Simulation summary

La₈CuSn₂(010) surface (No. 2) (slab thickness = 19.3 Å) was studied in DFT-HSE06, where its theoretical band gap equals 0.00 eV.
Within DFT-r2SCAN, a neutral vacancy on the tin sublattice (9-fold site) in LaIr₆Sn₄ (No. 187) (33-atom host supercell) is found to have a mean radial shift ⟨Δr⟩ of the defect's first neighbours (negative if inward) of -0.362 Å and a max. displacement of host atoms of 0.606 Å.
Within mBEEF, Sc₂ZnAl(110) surface (No. 123) (slab thickness = 7.0 Å) is found to have a near-Fermi-level density of states (DOS, window half-width ≈ 0.2 eV) of 0.833 states/eV per atom.
GaIn₃SbP₂As (No. 8) was studied in DFT-r2SCAN, where its average volume per atom equals 27.2 Å3/atom.
Within DFT-PBEsol, a neutral vacancy on the aluminum sublattice (next to 2 Al, 2 Cu, 4 Pt and 2 Ti) in TiPt₂CuAl₂ (No. 10) (36-atom host supercell) is found to have a near-Fermi-level density of states (DOS, window half-width ≈ 0.4 eV) of 0.515 states/eV per atom.
Y₃C(112̄0) surface (No. 166) (slab thickness = 3.5 Å) was studied in DFT-r2SCAN, where its E_vac − EF equals 2.51 eV.
HfTe₄ (No. 124) was studied in DFT-PBEsol (remark: without LO-TO splitting), where its top zone-centre optical mode equals 170 1/cm.
rhombohedral Po(0001) surface (slab thickness = 12.6 Å) was studied in DFT (LDA), where its E_vac − EF equals 4.63 eV.